Ba<sub>2</sub>La<sub>2</sub>Co<sub>4</sub>O<sub>11</sub>(011) surface (Pmmm, orthorhombic), top layer half a plane of O, then O, from the bulk band edges
functional: DFT-r2SCAN
conduction band minimum below the vacuum level: 4.62 eV